PbTi2SnO6 (Amm2) (+2.4% biaxial strain in the (001) plane) was studied in r²SCAN, where its lattice parameter along the a axis equals 3.910 Å, its b lattice parameter equals 7.790 Å, its density ρ equals 6.477 g/cm³, its average distance from each atom to its closest neighbor equals 1.976 Å, its distance from oxygen to the closest atom in its first coordination shell equals 1.725 Å and its distance from O to its farthest first-shell neighbor equals 2.042 Å.